Calculated properties

Formula & System & Method & Remark & Result \\
\hline
Hf_W-V_S defect pair in a free-standing 2H-WS$_2$ monolayer & - & rev-vdW-DF2 & - & most stable charge state for E$_F$ at midgap -1 e \\
OSG network (SiCOH) of composition Si$_{22}$C$_{22}$O$_{33}$H$_{66}$ with as many CH3 groups as silicon atoms & reaction Si-O + H2O → Si-OH + H-O of one molecule with one Si-O bond, search over bonds of this kind, lowest result & r2SCAN+rVV10 & this method missed its lab check on reaction energies; the glass is a bond-switching model & reaction energy relative to the gas-phase molecule and the pristine glass (negative = exothermic) -0.59 eV \\
antipolar orthorhombic (Pbca) HfO2 with Mg on 3.12% of the cation sites and compensating vacancies on 1.56% of the O sites & clamped to the polar phase's (111) plane at -1% biaxial strain, in its own lowest orientation, one quasi-random Hf31MgO63 cell & r2SCAN+rVV10 & - & average QTAIM atomic charge of Mg 1.77 e; average QTAIM atomic charge of Hf 2.73 e; average QTAIM atomic charge of O -1.37 e \\
gas-phase dissociative electron attachment e⁻ + TiH(NHMe)3 → TiH(NHMe)2 + NHMe⁻ & - & r2SCAN-D4//ωB97X-D3(BJ) & not checked against measurements & thermochemical reaction threshold ΔE(0 K) 3.37 eV \\
Sc-doped monoclinic HfO$_2$ (P21/c) with Sc on 6.25% of cation sites and charge-compensating vacancies on 1.56% of O sites & in-plane lattice fixed to the polar phase's (111) plane at +2% biaxial strain, most stable orientation of this phase, one Hf$_{30}$Sc$_2$O$_{63}$ special quasirandom structure & LDA & not checked against measurements & average clamped static dielectric constant 18.2; static permittivity normal to the film at fixed strain, with its long axis at about 55° to the film's normal, its twofold axis at about 55° to the film's normal and the normal within its obtuse angle 18.7; direction-averaged optical permittivity 5.10; smallest principal component of the clamped static dielectric tensor 15.5; intermediate principal static dielectric constant at constant strain 19.2; maximum principal static dielectric constant, strain-clamped 20.0 \\
Mg-doped rutile TiO$_2$ with 1 Mg replacing Ti and 1 O vacancy per 8 formula units & most energetically favorable configuration examined, (101) film epitaxially constrained to the SnO$_2$ lattice, symmetry P1, ideal rutile parent-cell axes & PBEsol & the same calculation in r2SCAN+rVV10 missed its lab check; for one orientation of the dopants; the cell is polar, so this may be a frozen ferroelectric's response; r2SCAN+rVV10 missed a lab check of how strain shifts anatase's soft mode; undoped rutile TiO2 comes out much too soft & soft-mode wavenumber along a 73 cm^-1; soft-mode wavenumber along b 189 cm^-1; soft-mode frequency along the c axis 73 cm^-1; soft-mode fraction of the ionic dielectric constant along a 0.22; relative contribution of the soft mode to the lattice dielectric constant along b 0.46; soft-mode dielectric strength normalised to the sum over all polar phonons (E ∥ c) 0.73 \\
initially bare Mo(110), after adsorbing 14.3 Br per nm² & 0.84 nm² cell & r2SCAN+rVV10 & a rebuilt layer, which a real surface needn't reach & broken backbonds per supercell 6 \\
amorphous InGaZnO$_4$ with a low mass density of 5.53 g cm⁻³ & O atom (bonded to 2 In, 1 Ga and 1 Zn; 3.04 Å from the defect) at interstitial H (charge -1; as H on metal; nearest metals In at 1.8 Å, In at 2.3 Å, Ga at 3.2 Å, Zn at 3.5 Å and Ga at 3.5 Å) & HSE06 on r2SCAN geometries & such values missed their lab check; a learned potential made the glass; usually not the lowest form at this charge; the sign means little, as η is near 1 & C_Q (e²qQ/h) of ¹⁷O -2.52 MHz \\
sapphire (Al$_2$O$_3$) & substitutional iron on the aluminum site, charge -2, spin 3/2, about C3 symmetry, nucleus: Al with 6 O at 1.83 to 1.99 Å, 3.38 Å from the atom with the most spin, mean of 3 alike & r2SCAN on HSE06 geometries & - & ²⁷Al quadrupolar coupling constant -6.95 MHz; Voronoi spin population of the atom 0.001 electrons \\
Mo-doped Σ11 (113)[1-10] symmetric tilt grain boundary in fcc Cu & A = 0.85 nm² per solute & r²SCAN & only its sign was checked against measurements & change in Griffith work of interfacial separation per solute atom (Rice-Wang, negative if embrittling), solute kept at the site where cleavage finds it 0.59 eV; change in work of separation per unit area (solute left in its as-cleaved position) 0.11 J/m² \\
vacuum-separated HfO$_2$ (112) slab containing 5 cation planes and constructed from the tetragonal structure (space group P42/nmc) & orientation given in the axes of a 3.6 × 3.6 × 5.2 Å cell, both faces clean, constrained to its original symmetry & r2SCAN+rVV10 & not checked against measurements; keeps its phase only while its symmetry is held & surface stress f$_{xx}$ (x along the 5.04 Å cell edge, tensile > 0) -1.53 N/m; diagonal component of the surface stress tensor perpendicular to the 5.04 Å lattice vector (tension taken as positive) 6.96 N/m; abs. shear surface stress (along the 5.04 Å cell axis) 0.01 N/m \\
amorphous Si$_3$N$_4$, surface groups: 4.3 NH$_2$/nm² + 4.3 NH/nm² & tricarbonyl(trimethylenemethane)ruthenium adsorbed on a full inhibitor layer of acetylacetone (enol) (bound by Hacac + NH2* → C5H7O2* + NH3; 3.4 per nm²), 1.16 nm² supercell & transition-state theory on optB88-vdW//r2SCAN+rVV10 & not checked against measurements; one patch of a glass that a learned potential made; the slab has a lower form; with estimated vibrations & log10 of the first-order rate constant for molecular desorption in s⁻¹ at 150 °C 11.3; log10 of the first-order rate constant for molecular desorption in s⁻¹ at 250 °C 12.5 \\
V_O containing one H in amorphous In_1Ga_3Zn_2O_x & - & DD-PBE0 & a learned potential made the glass; not checked against measurements & standard deviation over sites of the lowest single-hop barrier, charge +1, from H on metal to a hydroxyl 0.22 eV; standard deviation among sites of the lowest barrier to a single H jump between cations, q = +1 0.83 eV \\
single gas-phase pair of neutral V and Nb atoms & lowest-energy spin-unrestricted solution found & scalar-relativistic r2SCAN & - & net number of unpaired electrons at 0.6 Å 0.00; net number of unpaired electrons at 0.7 Å 0.00; net number of unpaired electrons at 0.8 Å 0.00; net number of unpaired electrons at 0.9 Å 0.00; net number of unpaired electrons at 1 Å 0.00; net number of unpaired electrons at 1.1 Å 0.00 \\
oxidation of the Si-Si bond in the silicon cluster model Si(OH)$_3$-SiH$_3$ by aqueous H$_2$O$_2$/HF & 3 additional explicit water molecules, 1 M preassociated etchant, stepwise oxidation & r2SCAN-D4/SMD//B3LYP-D4 & this method missed its lab check & overall free-energy barrier ΔG‡ (25 °C, largest climb from the reactants or any earlier minimum) 54.5 kJ/mol; log10 of the Eyring rate constant per bond (s⁻¹) at 25 °C and 1 M preassociated etchant 3.2 \\
a 4-atom Sn cluster on α-cristobalite SiO2(101) with 4.9 single silanols per nm² & lowest form found, unreacted with the surface & rev-vdW-DF2 & the same calculation in r2SCAN+rVV10 missed its lab check; the program warned about an electronic state & E$_b$/n relative to isolated gas-phase atoms (positive = bound) 2.47 eV \\
single gas-phase pair of neutral Cd and W atoms & lowest-lying state found, central collision (b = 0), energy in the centre-of-mass frame & scalar-relativistic ωB97M-V & not checked against measurements & minimum internuclear distance at a collision energy of 300 eV 0.972 Å; minimum internuclear distance at a collision energy of 1000 eV 0.734 Å; minimum internuclear distance at a collision energy of 3000 eV 0.540 Å \\
(10-10) surface of GaN with one OH group bonded to each outermost gallium and one hydrogen atom to each outermost nitrogen & band of the O-H stretch of weakly hydrogen-bonded OH bonded to Ga (6 modes per cell), cell area 1.0 nm² & PBEsol & not checked against measurements & infrared band strength per cell for out-of-plane polarisation 54 km/mol \\
a-GaZnO (Ga:Zn = 1:1) & Zn atom (with a share of the trapped electrons; neighbours O at 1.98, 1.98 and 2.29 Å; nearest metal Zn at 2.51 Å; 2.93 Å from the defect) at interstitial H (charge -1; as a hydroxyl; nearest metals Ga at 2.3 Å, Zn at 2.5 Å, Zn at 2.8 Å, Zn at 2.9 Å and Zn at 3.0 Å) & r²SCAN & such values missed their lab check; a learned potential made the glass; metals trap two of the electrons, and in HSE06 such forms are almost never as stable as charge +1; includes a lasting rearrangement of the glass & nuclear quadrupole coupling constant C_Q of ⁶⁷Zn 23.9 MHz; η (EFG) 0.56 \\
rutile GeO$_2$ & substitutional aluminum on the germanium site, charge 0, spin 1/2, about Cs symmetry, nucleus: Ge with 6 O at 1.83 to 1.98 Å, 1.98 Å from the atom with the most spin & HSE06 & the isotropic part lacks core polarization & ⁷³Ge hyperfine principal value A$_1$ (ordered by increasing magnitude) 6.22 MHz; principal HFCC A(⁷³Ge), intermediate in magnitude 6.57 MHz; ⁷³Ge principal hyperfine coupling constant (largest in magnitude) 7.19 MHz \\
In-Ga-Zn oxide (amorphous, 1:3:6 metal atomic ratio) & O atom (neighbours Zn at 1.90 Å (which has 4 O), Zn at 2.01 Å (4 O), Zn at 2.06 Å (5 O), In at 2.14 Å (5 O); 5.07 Å from the defect) at interstitial H (charge 0; as H on metal; nearest metals Zn at 1.7 Å, Zn at 1.7 Å, Zn at 2.8 Å, Zn at 3.0 Å and Zn at 3.1 Å) & r²SCAN & a learned potential made the glass; the structure isn't a minimum in HSE06; this form is never the stable one in HSE06 & one-third of the trace of the ¹⁷O hyperfine tensor -13.2 MHz; principal ¹⁷O hyperfine coupling constant of smallest magnitude 3.2 MHz; intermediate-magnitude principal value of the ¹⁷O hyperfine tensor 3.5 MHz; oxygen-17 principal hyperfine parameter A of largest magnitude -46.2 MHz \\
a-GaZnO (Ga:Zn = 1:2) & Zn atom (neighbours O at 1.92, 1.94, 2.01 and 2.02 Å; nearest metal Zn at 2.74 Å), non-defective cell, melt-quench realization 1 & LAK ΔSCF on r2SCAN geometries & not checked against measurements; a learned potential made the glass & Zn 2p core-level binding energy shift relative to the Zn average in the defect-free film 0.33 eV \\
amorphous Si$_{28}$B$_{24}$N$_{54}$C$_8$H$_{10}$ cell representing SiBCN with 8 at.% H & reaction Si-C + HF → Si-F + H-C of one molecule with one Si-C bond, at one 1.77 Å bond picked for a low product, with the attacked Si bonded to 2 N and 1 C, and the leaving C to 1 B and 2 Si at angles of 110° and 117° to the bond, in the product & r2SCAN+rVV10 & the glass is a bond-switching model; other bonds change too; the molecule splits at another bond first; the attacked bond doesn't fully break & Si–C distance for the scissile bond (attacked to departing atom) 1.88 Å; interatomic distance from the attacked Si center to the F of the reacting molecule 1.61 Å; distance between the F of the molecule and the transferred H 2.73 Å; distance between the leaving-group carbon and the transferring hydrogen 1.11 Å \\
gas-phase dissociation AlMeI2 → AlI2 + CH3 & - & r2SCAN-D4//ωB97X-D3(BJ) & not checked against measurements & energy required to break the bond at T = 0 K 3.12 eV \\
single gas-phase pair of neutral B and Fe atoms & lowest electronic state found, relative to the separated-atom limit & scalar-relativistic r2SCAN & not checked against measurements & E$_{int}$ at R = 0.1 Å 9349.2 eV; E$_{int}$ at R = 0.125 Å 6533.3 eV; E$_{int}$ at R = 0.15 Å 4779.4 eV; E$_{int}$ at R = 0.2 Å 2757.4 eV; E$_{int}$ at R = 0.25 Å 1698.6 eV; E$_{int}$ at R = 0.3 Å 1106.0 eV \\
aqueous conversion of [Ti(H3SiO4)(OH)5]²⁻ (octahedral, singlet, ligand bound by 1 O, protonated at O ×3) to [TiO(H3SiO4)(OH)3]²⁻ (square pyramidal, singlet, ligand bound by 1 O, protonated at O ×3) & balanced by liquid water; ligand, in any protonation state: silicate & r2SCAN-D4/SMD//B3LYP-D4 with no outer waters & not checked against measurements & Gibbs energy change under standard-state conditions at 25 °C -11.3 kJ/mol \\
bare C54-phase TiSi$_2$(001) & surface Ti atom (bonded to H and 8 Si; level with the adsorbate-free surface's top heavy atom) beside intact adsorbed trisilylamine, at a coverage of 0.64/nm² & r2SCAN ΔSCF on r2SCAN+rVV10 geometries & its lab check passed, but had no case like this; the thin slab distorts; the surface is metastable, as it has a lower form; at best metastable, as a reacted form is lower; a bond of the surface opens & Ti 2p3/2 CLS relative to the substrate component 0.32 eV; initial-state contribution to the Ti 2p3/2 core-level shift relative to the substrate peak 0.59 eV; screening component of the substrate-referenced titanium 2p3/2 binding-energy shift -0.27 eV \\
short-circuited SrMoO$_3$/BaTiO$_3$/SrMoO$_3$ (001) capacitor with a tetragonal P4mm film and SrO-terminated electrodes & TiO$_2$-terminated film of 17 cation planes, cubic perovskite SrMoO$_3$ electrodes coherently strained to the film, sharp interfaces, monodomain & HSE06 band edges on the r2SCAN+rVV10 line-up & this method missed its lab check; carriers spilled into the film in r2SCAN+rVV10, so barriers and fields reflect a pinned band edge, not the interface & n-type SBH (polarization away from the interface) 0.56 eV; electron barrier Φ$_e$ at the interface with positive bound polarization charge 0.08 eV; p-type SBH (polarization away from the interface) 2.76 eV; hole Schottky barrier height with polarization pointing toward the interface 3.23 eV \\
F⁻-promoted Si–O bond hydrolysis of the SiO$_2$ cluster model Si(OSiH$_3$)$_2$F-OSiH$_3$ in water & 3 additional explicit water molecules, 1 M etchant, associative mechanism & ωB97M-V/C-PCM//B3LYP-D4 & this method missed its lab check; the change with temperature is unreliable & log10 of the reaction rate per bond in 1/s from the Eyring equation at 80 °C with 1 M etchant 4.0 \\
rutile TiO2 with 1 Sn for Ti in 8 formula units & (001) film at +2% biaxial strain, space group P1 & PBEsol & not checked against measurements & strain energy E$_{strain}$ relative to the zero-stress cell 23.3 meV per formula unit; mean in-plane stress (positive for tension) 5.3 GPa \\
an isolated pair of neutral Ag and Lu atoms & lowest electronic state found, head-on collision, by centre-of-mass energy & scalar-relativistic PBE0 & not checked against measurements & minimum internuclear distance at a collision energy of 1 eV 2.053 Å; minimum internuclear distance at a collision energy of 3 eV 1.923 Å; minimum internuclear distance at a collision energy of 10 eV 1.698 Å; minimum internuclear distance at a collision energy of 30 eV 1.454 Å; minimum internuclear distance at a collision energy of 100 eV 1.181 Å; minimum internuclear distance at a collision energy of 300 eV 0.947 Å \\
the transition state of the gas-phase reaction Si(CH3)3(N(CH3)2) + SiH(OSiH3)3 → SiH(CH3)3 + Si(OSiH3)3(N(CH3)2) & singlet path; second reactant: a molecular model of a hydride; surface modeled: silica & ωB97X-D3(BJ) & - & r_Si–N (forming bond) 1.82 Å; forming-bond Si-N Mayer BO 0.86 \\